DFT results

PBE+D3(BJ) gives Se5Te (C2) (C2 atomic arrangement with 33% mixed pairs) an E_form of 0.0 eV atom⁻¹.